Simulation summary

Calculations on V3PdCu [I4mm] with MACE-MPA-0 (machine-learned potential) yield an energy of formation of -0.10 eV per atom.
With r²SCAN+D3(BJ)-ATM, we obtain for a sheet of ordered W0.4Mo0.6S0.4Se1.6 [Cm] (1 monolayer) an energy of formation of -0.70 eV per atom.
Experiment gives La2O3 (A-type, P-3m1) a formation enthalpy of -1793.7 kJ/mol, or -3.7181 eV/atom (298 K). Calculations on La2O3 [R-3c] with r²SCAN-L (remark: doubtful: the cell isn't fully relaxed) yield an energy of formation of -3.59 eV per atom.
With SCAN+rVV10, we obtain for Sn2AsTe [R3m] (remark: doubtful: it includes the strain energy of another functional's geometry) an energy of formation of -0.05 eV per atom.